| compound | space group | theory | result |
|---|---|---|---|
| Dy4Ni13C4 | Cmmm | r2SCAN meta-GGA | plasma frequency 2.04 eV; rms Fermi velocity 2.00 ×10⁵ m/s; resistivity times mean free path 26.5 ×10⁻¹⁶ Ω m²; lowest plasma frequency 1.82 eV; highest plasma frequency 2.14 eV; resistivity times mean free path along best axis 24.2 ×10⁻¹⁶ Ω m² |
| Ga₉Rh₂La | P6/mmm | r2SCAN meta-GGA | plasma frequency 2.59 eV; rms Fermi velocity 3.19 ×10⁵ m/s; resistivity times mean free path 28.2 ×10⁻¹⁶ Ω m²; lowest plasma frequency 2.50 eV; highest plasma frequency 2.76 eV; resistivity times mean free path along best axis 27.3 ×10⁻¹⁶ Ω m² |
| NiVNb | Imma | r2SCAN meta-GGA | plasma frequency 3.23 eV; rms Fermi velocity 2.28 ×10⁵ m/s; resistivity times mean free path 11.6 ×10⁻¹⁶ Ω m²; lowest plasma frequency 2.80 eV; highest plasma frequency 3.59 eV; resistivity times mean free path along best axis 10.0 ×10⁻¹⁶ Ω m² |
| NiCo₃Hf₄ | R3̄m | r2SCAN meta-GGA | plasma frequency 3.74 eV; rms Fermi velocity 3.80 ×10⁵ m/s; resistivity times mean free path 14.4 ×10⁻¹⁶ Ω m²; lowest plasma frequency 3.70 eV; highest plasma frequency 3.76 eV; resistivity times mean free path along best axis 14.2 ×10⁻¹⁶ Ω m² |
| Ir₅Ni₂Co₂ | C2/m | r2SCAN meta-GGA | plasma frequency 4.02 eV; rms Fermi velocity 2.79 ×10⁵ m/s; resistivity times mean free path 9.99 ×10⁻¹⁶ Ω m²; lowest plasma frequency 3.23 eV; highest plasma frequency 4.50 eV; resistivity times mean free path along best axis 8.49 ×10⁻¹⁶ Ω m² |
| Ga₂Ru₂YB | P4/mmm | r2SCAN meta-GGA | plasma frequency 3.32 eV; rms Fermi velocity 4.91 ×10⁵ m/s; resistivity times mean free path 23.0 ×10⁻¹⁶ Ω m²; lowest plasma frequency 3.29 eV; highest plasma frequency 3.36 eV; resistivity times mean free path along best axis 21.6 ×10⁻¹⁶ Ω m² |
| VMnCo4Si2 | R-3m | r2SCAN meta-GGA | plasma frequency 2.34 eV; rms Fermi velocity 2.31 ×10⁵ m/s; resistivity times mean free path 22.3 ×10⁻¹⁶ Ω m²; lowest plasma frequency 2.13 eV; highest plasma frequency 2.44 eV; resistivity times mean free path along best axis 20.6 ×10⁻¹⁶ Ω m² |
| Al₂Au₃Cu₃ | Pmmm | r2SCAN meta-GGA | plasma frequency 7.79 eV; rms Fermi velocity 11.2 ×10⁵ m/s; resistivity times mean free path 9.31 ×10⁻¹⁶ Ω m²; lowest plasma frequency 7.57 eV; highest plasma frequency 8.04 eV; resistivity times mean free path along best axis 8.83 ×10⁻¹⁶ Ω m² |
| η-carbide Mn₃Mo₃C | - | r2SCAN meta-GGA | plasma frequency 1.84 eV; rms Fermi velocity 1.84 ×10⁵ m/s; resistivity times mean free path 30.3 ×10⁻¹⁶ Ω m²; spin polarisation of current -14 % |
| Zn₄Cu₂Ca₃ | C2/m | r2SCAN meta-GGA | plasma frequency 4.71 eV; rms Fermi velocity 5.69 ×10⁵ m/s; resistivity times mean free path 13.9 ×10⁻¹⁶ Ω m²; lowest plasma frequency 4.37 eV; highest plasma frequency 4.99 eV; resistivity times mean free path along best axis 12.4 ×10⁻¹⁶ Ω m² |
| CrGeTe₆ | C2/m | r2SCAN+rVV10 | plasma frequency 1.98 eV; rms Fermi velocity 3.68 ×10⁵ m/s; resistivity times mean free path 51.8 ×10⁻¹⁶ Ω m²; lowest plasma frequency 1.00 eV; highest plasma frequency 2.94 eV; resistivity times mean free path along best axis 25.5 ×10⁻¹⁶ Ω m² |
| RuV₂Ge | Ama2 | r2SCAN meta-GGA | plasma frequency 4.05 eV; rms Fermi velocity 3.91 ×10⁵ m/s; resistivity times mean free path 12.0 ×10⁻¹⁶ Ω m²; lowest plasma frequency 3.54 eV; highest plasma frequency 4.32 eV; resistivity times mean free path along best axis 10.4 ×10⁻¹⁶ Ω m² |